Simulation summary

Crystal  Symmetry  System  Theory  Remark  Result
Al$_{3}$Cu$_{4}$  R3, #146  -  PET-MAD-S 1.6 (machine-learned potential)  -  B$_{0}$ 115 GPa
ZrTiGe  P-62m  -  PBEsol  -  near-Fermi-level density of states (DOS, window half-width ≈ 0.4 eV) 0.791 states/eV per atom; formation energy referenced to the P$\bar{6}$2m phases of Zr$_{2}$Ge and Ti$_{2}$Ge 154.4 meV per atom
CdCu$_{2}$SiSSe$_{3}$(010) slab  Cm, #8  8.0 Å slab  r2SCAN  -  ionisation energy 5.67 eV
AlTlAg$_{2}$S$_{4}$  I$\bar{4}$, #82  Hg substitutional on Ag (site 1 of 2), 1 out of 8  HSE06  doubtful  calculated maximum gap around the Fermi energy 1.217 eV
CaB2NbO6  R-3  neutral Nb vacancy, 40-atom cell, from the pure elements  optB86b-vdW  doubtful: it includes the strain energy of another functional's geometry  formation enthalpy 5.44 eV
Sn$_{4}$ZnCu$_{3}$Sr$_{2}$  P$\bar{4}$m2, #115  neutral Zn-on-Sn antisite (site 3 of 3), simulation box of 30 atoms  r2SCAN  -  near-Fermi-level density of states (DOS, window half-width ≈ 0.4 eV) 0.365 states/eV per atom
SnAg$_{2}$Se$_{3}$  Cm, #8  neutral Se self-interstitial, relative to the pure elements, supercell of 36 atoms  r2SCAN  -  formation enthalpy 0.77 eV
Pb$_{2}$Ni$_{9}$Ge  P$\bar{3}$m1, #164  -  PET-OMat-S (machine-learned potential)  -  B$_{0}$ 154 GPa
HfTa3Sb4  R3  -  PBEsol  -  B$_{0}$ 150 GPa
Fe$_{2}$MnTi$_{3}$  P4/mmm, #123  Mg substitutional on Mn, 1 out of 4  PBEsol  -  near-Fermi-level density of states (DOS, window half-width ≈ 0.4 eV) 0.681 states/eV per atom; total spin moment per cell 0.000 Bohr magnetons; maximum site-projected spin moment 0.000 Bohr magnetons
NiAs-type SnIr  -  Bi substitutional on Ir, 8.33% Bi substitution  r2SCAN  -  near-Fermi-level density of states (DOS, window half-width ≈ 0.4 eV) 0.475 states/eV per atom
Zr$_{2}$FeAgF$_{11}$  C2/m, #12  Ta substitutional on Zr, 1 out of 4  PBEsol  -  total spin moment per cell 7 Bohr magnetons; maximum site-projected spin moment 3.354 Bohr magnetons
InFe$_{4}$Ta  F$\bar{4}$3m, #216  neutral N at an interstitial site, relative to the pure elements, supercell of 24 atoms  PET-OMat-S (machine-learned potential)  -  formation enthalpy 0.41 eV
VTi$_{2}$Hf$_{2}$N$_{5}$  R$\bar{3}$m, #166  neutral Ti vacancy, simulation box of 40 atoms  r2SCAN  -  mean outward displacement of first-shell atoms from the defect site 0.068 angstrom; largest host-atom relaxation distance 0.207 angstrom
Pt$_{2}$La$_{3}$Si$_{4}$  C2/m, #12  neutral La vacancy (site 2 of 2), simulation box of 27 atoms  WC  -  near-Fermi-level density of states (DOS, window half-width ≈ 0.4 eV) 0.620 states/eV per atom
WSi$_{2}$C$_{3}$(100) slab  Imm2, #44  6.1 Å slab  r2SCAN  -  vacuum work function 4.70 eV